Computed values

otherwise H-saturated Si(110), reaction Cl* + H* → HCl(g) (recombinative desorption) at two top atoms that surface each other across a trough (Si-Cl and Ge-H), 1.25 nm² surface cell by transition-state theory on rev-vdW-DF2//r2SCAN+rVV10 (remark: r2SCAN+rVV10 missed its lab check on barriers; the products lie above the transition state) => log10 of the rate constant in s⁻¹ at 400 °C -4.0, log10 of the rate constant in s⁻¹ at 600 °C 0.2, log10 of the rate constant in s⁻¹ at 800 °C 2.8, log10 of the rate constant in s⁻¹ at 1000 °C 4.6
OH-covered a-SiO2 with 4.1 OH nm⁻², reaction O-H* + O-SiH2(NEt2)* → (O)2SiH2* + HNEt2 (later ligand exchange; following O-H* + SiH2(NEt2)2 → O-SiH2(NEt2)* + HNEt2; the grafted Si is bonded to one O of the surface), 1.45 nm² surface cell by transition-state theory on r2SCAN+rVV10 (remark: this method missed its lab check on barriers; may be largely strain; one patch of a glass that a learned potential made) => log10 of the rate constant in s⁻¹ at 100 °C 5.5, log10 of the rate constant in s⁻¹ at 200 °C 7.0, log10 of the rate constant in s⁻¹ at 300 °C 7.9, log10 of the rate constant in s⁻¹ at 400 °C 8.5